[RPBE//r2SCAN+rVV10] α-cristobalite SiO2(101) terminated by 4.9 non-geminal single silanol groups per nm², reaction O-Cu(acac)* + H2 → O-CuH* + Hacac (co-reactant's ligand exchange; following O-H* + Cu(acac)2 → O-Cu(acac)* + Hacac; the grafted Cu is bonded to one O of the surface), 1.63 nm² simulation cell (remark: r2SCAN+rVV10 missed its lab check on barriers): Ea (relative to the adsorbed state) = 1.22 eV, relative energy of the transition state (zero = separated reactants) = 1.46 eV, Ea,rev (from adsorbed products) = 0.66 eV, overall activation energy, largest rise from any state to a later one, with desorption included = 1.46 eV